Simulation summary

[r2SCAN+rVV10] otherwise H-covered Si(001)-2×1, reaction SiH2Cl* + H* → SiH2* + HCl(g) (elimination from an adsorbed fragment; the group's Cl leaves with the other site's H, and its Si atom bonds to that site) at neighbouring atoms of two dimers in one row (Si-SiH2Cl and Si-H), 2.36 nm² cell: zero-point contribution to the forward activation energy, from the start of the path = -0.11 eV, zero-point vibrational contribution to the energy of reaction to the separated products = -0.08 eV
[r2SCAN+rVV10] alpha-cristobalite SiO2 (101) surface, single silanol coverage 4.9 /nm², reaction O-H* + PO(OMe)3 → O-PO(OMe)2* + MeOH (first ligand exchange), periodic surface cell, 1.63 nm²: ΔE_ZPE of the intrinsic activation barrier (adsorbed state → TS) = -0.04 eV, difference in zero-point energy between the transition state and the separated reactants = 0.02 eV, zero-point correction to E_ads before reaction = 0.06 eV, ZPE(separated products) − ZPE(separated reactants) = 0.01 eV